Computed values

According to GGA-PBE, TiSrO₃ (space group No. 99) has a ρ_calc of 4.944 g/cm³, an average nearest-neighbor distance ⟨d_NN⟩ of 2.080 Å, a lattice constant a of 3.934 Å, a lattice parameter c of 3.981 Å and an average distance from Sr to its 12 nearest neighbors of 2.795 Å. In experiments on TiSrO3 (Pm-3m), the density is 5.1 g/cm³ (synthetic, specific gravity).
At the PBE+D3(BJ) level, a nanosheet of BiSbSTe₂ (bilayer, 180° twist, Te on top of Te) (remark: doubtful) shows an E_vac − E_VBM of 4.93 eV.
According to GGA-PBEsol, TiZrSr₂O₆ (space group No. 123) (SL with (m, n) = (1, 1)) has an atomic volume of 13.0 Å^3/atom.
At the PBE+rVV10L level, MoWSe₂Te₂ (space group No. 156) shows a conduction-band effective mass of 0.51 m_0.